First-principles data

Calculations on Ba2WAlO6 (I4/mmm) with HSEsol yield a N(E) within ~0.4 eV of E_F of 0.396 states/eV per atom.